Compound & Space group & Case & Theory & Remark & E$_{m}$ along [010] [eV] & Migration energy in the (100) plane [eV] & Migration barrier in all three dimensions [eV] & Solution energy at the highest saddle point, relative to bulk Zn [eV] \\
\hline
NiSi (nickel monosilicide) & Pnma & Zn hopping between interstitial positions, lattice constants ordered as b < a < c & RPBE on r²SCAN geometries & not checked against measurements & 1.27 & 1.45 & 1.66 & 3.51 \\